DFT results

| Formula | Symmetry | System | Functional | Remark | Result |
|---|---|---|---|---|---|
| 19H-silicon carbide | P3m1, no. 156 | biaxial ε<sub>∥</sub> = -1.5%, (0001) plane | DFT-PBE | - | elastic strain energy 9.102 meV atom⁻¹; mean in-plane stress (negative in compression) -9.275 GPa |
| Ba3Ti2SnO9 | Cmmm | -2% biaxial strain in the (001) plane | MACE-MPA-0 (machine-learned potential) | - | elastic strain energy 10.72 meV atom⁻¹; mean in-plane stress (negative in compression) -6.639 GPa |
| BaPbZr2O6 | P4/mmm | -0.5% biaxial strain in the (001) plane | DFT-PBE | - | elastic strain energy 0.816 meV atom⁻¹; mean in-plane stress (negative in compression) -1.671 GPa |
| Al<sub>2</sub>NP | R3m, no. 160 | biaxial ε<sub>∥</sub> = -0.75%, (0001) plane | CHGNet 0.3.0 (machine-learned potential) | doubtful: it relaxed to a cell whose proportions differ from the given one's by over 8% | elastic strain energy 0.196 meV atom⁻¹; mean in-plane stress (negative in compression) -0.543 GPa |
| PtSSe | - | sheet, -1.5% biaxial strain in its plane | DFT-r2SCAN | - | elastic strain energy 6.204 meV atom⁻¹; average in-plane stress (tensile positive) -1.753 N/m |
| CoNiSi4 | R-3m | +1% biaxial strain in the (10-10) plane, other dimensions held | SevenNet-l3i5 (machine-learned potential) | - | elastic strain energy 2.975 meV atom⁻¹; mean in-plane stress (negative in compression) 3.572 GPa |
| MgCdSiGeO<sub>6</sub> | R3, no. 146 | biaxial ε<sub>∥</sub> = +2.25%, (0001) plane | revPBE | doubtful: it includes the strain energy of another functional's geometry | elastic strain energy 6.216 meV atom⁻¹ |
| Sc<sub>2</sub>AlGaSiO<sub>8</sub> | Cm, no. 8 | biaxial ε<sub>∥</sub> = -1%, (010) plane | PET-MAD-S 1.6 (machine-learned potential) | - | elastic strain energy 2.369 meV atom⁻¹; mean in-plane stress (negative in compression) -3.718 GPa |
| Ru<sub>2</sub>HgSi | P4/mmm, no. 123 | uniaxial strain ∥ [110]: +1.2% | PET-MAD-S 1.6 (machine-learned potential) | - | elastic strain energy 1.364 meV atom⁻¹; stress along the uniaxial loading direction (positive for tension) 2.368 GPa |
| ZrSnO<sub>4</sub> | P-3m1, no. 164 | biaxial ε<sub>∥</sub> = +1.5%, (0001) plane | PET-OMat-S+D3(BJ) (machine-learned potential) | - | elastic strain energy 7.279 meV atom⁻¹; mean in-plane stress (negative in compression) 5.548 GPa |
| AlCl₃ | C2/m | -0.75% biaxial strain in the (001) plane | PBE+D3 | - | elastic strain energy 0.655 meV atom⁻¹; mean in-plane stress (negative in compression) -0.721 GPa |
| ordered W<sub>0.5</sub>Mo<sub>0.5</sub>S<sub>2</sub> | - | 2D form, in-plane ε<sub>xx</sub> = ε<sub>yy</sub> = -1.5% | DFT-PBEsol | - | elastic strain energy 7.786 meV atom⁻¹; average in-plane stress (tensile positive) -2.871 N/m |
| ScInGa<sub>2</sub>O<sub>6</sub> | P3m1, no. 156 | biaxial ε<sub>∥</sub> = -0.5%, (0001) plane | PET-OMat-S+D3(BJ) (machine-learned potential) | - | elastic strain energy 0.679 meV atom⁻¹; mean in-plane stress (negative in compression) -1.858 GPa |
| MgCdZn<sub>2</sub>O<sub>4</sub> | P3m1, no. 156 | uniaxial strain ∥ [11-20]: +2.25% | SevenNet-0+D3(BJ) (machine-learned potential) | - | elastic strain energy 1.790 meV atom⁻¹; stress along the uniaxial loading direction (positive for tension) 1.931 GPa |
| tetragonal K2SnBr6 | P4/mnc | +2% uniaxial strain along [100] | MACE-MPA-0 (machine-learned potential) | - | elastic strain energy 0.346 meV atom⁻¹; stress along the uniaxial loading direction (positive for tension) 0.147 GPa |
| zinc-blende InAs | F-43m | -1% biaxial strain in the (001) plane | PET-OMat-S (machine-learned potential) | - | elastic strain energy 1.397 meV atom⁻¹; mean in-plane stress (negative in compression) -0.739 GPa |
| GaAl<sub>4</sub>PAs<sub>4</sub> | R3m, no. 160 | biaxial ε<sub>∥</sub> = -1%, (0001) plane | DFT-PBE | - | elastic strain energy 2.304 meV atom⁻¹; mean in-plane stress (negative in compression) -1.632 GPa |
| HfSSe | P21/m | +1.6% uniaxial strain along [001] | PBE+D3(BJ) | - | elastic strain energy 2.130 meV atom⁻¹; stress along the uniaxial loading direction (positive for tension) 1.911 GPa |
| InGaSeTe | Ima2, no. 46 | biaxial ε<sub>∥</sub> = -3.6%, (001) plane | DFT-r2SCAN | - | elastic strain energy 13.25 meV atom⁻¹; mean in-plane stress (negative in compression) -1.993 GPa |
| ordered Ge<sub>0.125</sub>Si<sub>0.875</sub> | R3, no. 146 | biaxial ε<sub>∥</sub> = -1%, (0001) plane | DFT-PBEsol | - | elastic strain energy 2.159 meV atom⁻¹; mean in-plane stress (negative in compression) -1.871 GPa |
| Ge<sub>2</sub>As<sub>2</sub>Te<sub>5</sub> | P-3m1, no. 164 | -3% biaxial strain parallel to (0001), zero out-of-plane strain | rev-vdW-DF2 | - | elastic strain energy 20.07 meV atom⁻¹; mean in-plane stress (negative in compression) -4.002 GPa |
| Mn<sub>3</sub>Ge | Pm-3n, no. 223 | uniaxial strain ∥ [001]: +2% | SevenNet-l3i5 (machine-learned potential) | - | elastic strain energy 1.285 meV atom⁻¹; stress along the uniaxial loading direction (positive for tension) 1.729 GPa |
| Ba<sub>2</sub>SrTi<sub>3</sub>O<sub>9</sub> | Cmm2, no. 35 | biaxial ε<sub>∥</sub> = -1.2%, (010) plane | PET-OMat-S (machine-learned potential) | - | elastic strain energy 2.832 meV atom⁻¹; mean in-plane stress (negative in compression) -2.933 GPa |
| WMoO6 | Imma | +3.6% shear strain between [010] and [001] | DFT-PBEsol | - | elastic strain energy 2.970 meV atom⁻¹; shear component of the stress tensor 1.942 GPa |